First-principles data

1. C₄H₆CoO₆ [P2₁/c]: r2SCAN+U+rVV10 elastic constant (C44) 32.2 GPa, elastic constant (C55) 24.3 GPa, elastic constant (C66) 11.0 GPa, elastic constant (C15) 16.4 GPa, elastic constant (C25) -4.4 GPa, elastic constant (C35) 9.4 GPa
2. Tl(NO3)2 [P1]: r2SCAN meta-GGA elastic constant (C11) 20.8 GPa, elastic constant (C12) 4.2 GPa, elastic constant (C13) 4.7 GPa, elastic constant (C22) 18.5 GPa, elastic constant (C23) 8.8 GPa, elastic constant (C33) 20.2 GPa
3. Sc₆IrAs₂ [P6̄2m]: r2SCAN meta-GGA elastic constant (C11) 144 GPa, elastic constant (C12) 75.0 GPa, elastic constant (C13) 65.0 GPa, elastic constant (C33) 134 GPa, elastic constant (C44) 62.1 GPa
4. Mg₂TaAl₅ [I4/mmm]: r2SCAN meta-GGA elastic constant (C11) 162 GPa, elastic constant (C12) 80.2 GPa, elastic constant (C13) 44.3 GPa, elastic constant (C33) 166 GPa, elastic constant (C44) 29.7 GPa, elastic constant (C66) 95.6 GPa
5. La₄PtAl₁₂ [Im3̄m]: r2SCAN meta-GGA elastic constant (C11) 155 GPa, elastic constant (C12) 40.4 GPa, elastic constant (C44) 66.0 GPa
6. Ba₂MgAl₃Ge₄ [P4̄m2]: r2SCAN meta-GGA elastic constant (C11) 82.1 GPa, elastic constant (C12) 58.8 GPa, elastic constant (C13) 28.8 GPa, elastic constant (C33) 101 GPa, elastic constant (C44) 43.8 GPa, elastic constant (C66) 23.2 GPa
7. LaAuZn2 [Cmcm]: r2SCAN meta-GGA elastic constant (C44) 31.7 GPa, elastic constant (C55) 36.1 GPa, elastic constant (C66) 12.6 GPa
8. CaSb2 [P21/m]: r2SCAN+rVV10 elastic constant (C11) 64.3 GPa, elastic constant (C12) 34.7 GPa, elastic constant (C13) 14.7 GPa, elastic constant (C22) 77.2 GPa, elastic constant (C23) 28.7 GPa, elastic constant (C33) 57.9 GPa
9. Zn₂Ga₅Al₄ [P1̄]: r2SCAN meta-GGA elastic constant (C11) 92.3 GPa, elastic constant (C12) 66.3 GPa, elastic constant (C13) 73.5 GPa, elastic constant (C22) 86.2 GPa, elastic constant (C23) 55.4 GPa, elastic constant (C33) 87.8 GPa
10. Sc₂Pd₄GaAl [P4/mmm]: r2SCAN meta-GGA elastic constant (C11) 206 GPa, elastic constant (C12) 95.2 GPa, elastic constant (C13) 125 GPa, elastic constant (C33) 176 GPa, elastic constant (C44) 54.9 GPa, elastic constant (C66) 26.1 GPa
11. Sc2In4O9 [P-3c1]: r2SCAN meta-GGA elastic constant (C11) 303 GPa, elastic constant (C12) 158 GPa, elastic constant (C13) 122 GPa, elastic constant (C33) 241 GPa, elastic constant (C44) 71.9 GPa, elastic constant (C14) 7.7 GPa
12. Pd₂CuAgAu₄ [P4/mmm]: r2SCAN meta-GGA elastic constant (C11) 182 GPa, elastic constant (C12) 125 GPa, elastic constant (C13) 147 GPa, elastic constant (C33) 178 GPa, elastic constant (C44) 60.0 GPa, elastic constant (C66) 26.7 GPa
13. CuInZrTe₃ [Cmcm]: r2SCAN+rVV10 elastic constant (C11) 79.6 GPa, elastic constant (C12) 23.0 GPa, elastic constant (C13) 12.3 GPa, elastic constant (C22) 52.5 GPa, elastic constant (C23) 15.9 GPa, elastic constant (C33) 97.5 GPa
14. PdCrF₆ [P1̄]: r2SCAN+U elastic constant (C44) 54.8 GPa, elastic constant (C55) 51.5 GPa, elastic constant (C66) 34.6 GPa, elastic constant (C14) 25.3 GPa, elastic constant (C15) -6.0 GPa, elastic constant (C16) 4.8 GPa
15. BaCuP2O7 [P-1]: r2SCAN meta-GGA elastic constant (C44) 28.7 GPa, elastic constant (C55) 28.7 GPa, elastic constant (C66) 20.1 GPa, elastic constant (C14) 2.9 GPa, elastic constant (C15) 0.2 GPa, elastic constant (C16) -5.7 GPa
16. GaF₂ [C2/c]: r2SCAN meta-GGA elastic constant (C11) 73.3 GPa, elastic constant (C12) 16.4 GPa, elastic constant (C13) 25.2 GPa, elastic constant (C22) 70.6 GPa, elastic constant (C23) 29.0 GPa, elastic constant (C33) 74.0 GPa
17. Hf₂ZrSe₆ [C2/m]: r2SCAN+rVV10 elastic constant (C44) 28.2 GPa, elastic constant (C55) 33.0 GPa, elastic constant (C66) 23.7 GPa, elastic constant (C15) 16.1 GPa, elastic constant (C25) 8.0 GPa, elastic constant (C35) 26.2 GPa
18. NdEr₃S₆ [P2₁/m]: r2SCAN meta-GGA elastic constant (C44) 41.0 GPa, elastic constant (C55) 38.8 GPa, elastic constant (C66) 27.7 GPa, elastic constant (C15) 0.5 GPa, elastic constant (C25) -1.0 GPa, elastic constant (C35) -9.6 GPa
19. FeNiAl₂ [Fm3̄m]: r2SCAN meta-GGA elastic constant (C11) 244 GPa, elastic constant (C12) 103 GPa, elastic constant (C44) 139 GPa
20. Ca₆Sn₂NF [Fm3̄m]: r2SCAN meta-GGA elastic constant (C11) 102 GPa, elastic constant (C12) 24.7 GPa, elastic constant (C44) 45.8 GPa
21. Y₁₀Sn₄C₃ [I4/mmm]: r2SCAN meta-GGA elastic constant (C11) 175 GPa, elastic constant (C12) 29.5 GPa, elastic constant (C13) 34.2 GPa, elastic constant (C33) 164 GPa, elastic constant (C44) 41.5 GPa, elastic constant (C66) 56.8 GPa
22. BaMo(PO4)2 [P-1]: r2SCAN+U elastic constant (C24) 17.8 GPa, elastic constant (C25) 4.4 GPa, elastic constant (C26) -23.8 GPa, elastic constant (C34) 6.3 GPa, elastic constant (C35) 11.5 GPa, elastic constant (C36) -21.0 GPa
23. MgAgAs-type LuNiSb: r2SCAN meta-GGA elastic constant (C11) 212 GPa, elastic constant (C12) 52.4 GPa, elastic constant (C44) 62.1 GPa
24. C₂₄H₂₄B₂O₆ [P1̄]: r2SCAN+rVV10 elastic constant (C24) 25.4 GPa, elastic constant (C25) 5.2 GPa, elastic constant (C26) 5.1 GPa, elastic constant (C34) 13.0 GPa, elastic constant (C35) 2.8 GPa, elastic constant (C36) 5.2 GPa
25. LaYScZn [P4mm]: r2SCAN meta-GGA elastic constant (C11) 87.7 GPa, elastic constant (C12) 19.2 GPa, elastic constant (C13) 30.9 GPa, elastic constant (C33) 74.5 GPa, elastic constant (C44) 41.4 GPa, elastic constant (C66) 36.4 GPa
26. Cu2MgF6 [Pnnm]: r2SCAN meta-GGA elastic constant (C11) 60.7 GPa, elastic constant (C12) 31.1 GPa, elastic constant (C13) 53.9 GPa, elastic constant (C22) 96.7 GPa, elastic constant (C23) 41.7 GPa, elastic constant (C33) 178 GPa
27. LaNiAgSn₂ [P4/nmm]: r2SCAN meta-GGA elastic constant (C11) 148 GPa, elastic constant (C12) 43.5 GPa, elastic constant (C13) 73.1 GPa, elastic constant (C33) 124 GPa, elastic constant (C44) 43.0 GPa, elastic constant (C66) 37.4 GPa
28. Ni₅S₄ [I4̄2m]: r2SCAN meta-GGA elastic constant (C11) 161 GPa, elastic constant (C12) 79.3 GPa, elastic constant (C13) 96.8 GPa, elastic constant (C33) 207 GPa, elastic constant (C44) 43.8 GPa, elastic constant (C66) 50.4 GPa
29. C₁₂H₂₂O₄Pb [P1̄]: r2SCAN+rVV10 elastic constant (C44) 5.2 GPa, elastic constant (C55) 9.2 GPa, elastic constant (C66) 4.2 GPa, elastic constant (C14) 0.4 GPa, elastic constant (C15) -1.3 GPa, elastic constant (C16) -0.8 GPa
30. Ir₇Zn₅B₃ [Pmma]: r2SCAN meta-GGA elastic constant (C44) 87.7 GPa, elastic constant (C55) 75.6 GPa, elastic constant (C66) 88.0 GPa
31. KLi(NH₂)₂ [Pnma]: r2SCAN+rVV10 elastic constant (C44) 11.7 GPa, elastic constant (C55) 17.5 GPa, elastic constant (C66) 10.1 GPa
32. Hf₆MnAl₂ [P6̄2m]: r2SCAN meta-GGA elastic constant (C11) 187 GPa, elastic constant (C12) 63.5 GPa, elastic constant (C13) 79.9 GPa, elastic constant (C33) 134 GPa, elastic constant (C44) 75.9 GPa